DFT results

According to transition-state theory on rev-vdW-DF2//r2SCAN+rVV10, the reaction C4H9S* + H* → BuSH at a full inhibitor layer of butanethiol (bound by BuSH + NH2* → C4H9S* + NH3; 3.8 per nm²) on aminated m-HfO<sub>2</sub>(001) with 3.8 bridging NH<sub>2</sub>/nm² and 3.8 bridging OH/nm² (in-plane cell area 1.06 nm²) (remark: r2SCAN+rVV10 missed its lab check on layers' densities and losses; a lower path may exist; the slab has a lower form) has a Arrhenius activation energy of the forward reaction (250 °C) of 0.85 eV, a log10 of the rate constant of the forward reaction in s⁻¹ (250 °C) of 5.4 and a log10 of the reverse rate constant in s⁻¹ (250 °C) of 8.2.